Simulation summary

At the GGA-PBEsol level, the band of the rock of SiH2 bonded to Cl and Si (mixed with the motion of the slab's own bonds; one mode per cell) at the reacting site after the step SiH3Cl(g) → SiH2Cl* + H* (at the two atoms of one dimer (bare Si and bare Si)) on clean Si(001)-(2×1) surface (cell area 2.4 nm²) (remark: not checked against measurements; the product may have lower forms; rough, from few k-points) shows an infrared intensity (per cell, summed over both in-plane directions) of 10 km/mol. According to rev-vdW-DF2, the band of the bend of OH bonded to Si (mixed with the Si-O stretch of OH bonded to Si; the lower in wavenumber of 2 such; 4 modes per cell) at the reacting site before the step O-H* + SiMe3Cl → O-SiMe2Cl* + CH4 on low-cristobalite SiO₂(101) (single-silanol coverage: 4.9 nm⁻²) (cell area 1.6 nm²) (remark: not checked against measurements) has an infrared intensity (per cell, field normal to the surface) of 330 km/mol.